DFT results

Formula  Space group  System  Functional  Remark  Result
Ga2P2Se3Te3  P2/m  -  rVV10  without LO-TO splitting  ω_max(Γ) 264 cm⁻¹
Sc2AsTe  #166  +1% uniaxial strain along [11-20]  GGA-PBEsol  -  near-Fermi-level density of states (DOS, window half-width ≈ 0.2 eV) 0.461 states/eV per atom; mean magnitude of the group velocity on the Fermi surface 4.739 10⁵ m/s; strain energy 0.745 meV per atom; axial stress under uniaxial loading (tensile positive) 1.060 GPa
Ti3VCrN5  #160  +1% biaxial strain in the (0001) plane  GGA-PBEsol  -  near-Fermi-level density of states (DOS, window half-width ≈ 0.2 eV) 0.492 states/eV per atom; DOS spin polarization near E_F -0.22 %; maximum atom-resolved spin moment 1.896 Bohr magnetons; strain energy 3.148 meV per atom; half-trace of the in-plane stress tensor (compression negative) 5.554 GPa
ordered Hg0.6Zn0.4S0.2Te0.8  #160  -  Stillinger-Weber (force field)  without LO-TO splitting  ω_max(Γ) 374 cm⁻¹
Zr3TiN  #221  -  SCAN  -  volume per atom 18.1 Å^3/atom
CGa4Br6O  #160  at 1 GPa  HSE06+D3  -  theoretical band-gap energy 3.03 eV
montroydite (HgO)  Pnma  -1.5% uniaxial strain along [100]  r2SCAN+D3(BJ)  doubtful  direction-averaged hole mass m_h (harmonic mean) 1.247 mₑ
GdCr2Ge2  #139  -  HSE  -  theoretical band-gap energy 0.00 eV
ordered Zr0.5Ti0.5PdSi  #160  +0.8% biaxial strain in the (11-20) plane  GGA-PBEsol  doubtful  electron effective mass m* 0.94 mₑ
Li2HgGeS2Se2  #42  -  HSE  -  volume per atom 22.9 Å^3/atom
CaNiSi3  #65  -  HSE  -  volume per atom 16.6 Å^3/atom
ordered MoTaS1.5Te2.5  #156  -  rVV10  -  near-Fermi-level density of states (DOS, window half-width ≈ 0.4 eV) 0.482 states/eV per atom; DOS spin polarization near E_F -2.43 %; maximum atom-resolved spin moment 0.203 Bohr magnetons